Simulation summary

## Ir2Ge3 [C2/c]
mBEEF results
remark: doubtful: it includes the strain energy of another functional's geometry
formation energy: -0.3 eV/atom

## Fe$_3$Ni$_7$ [C2/m]
DFT-PBEsol results
formation energy: -0.1 eV/atom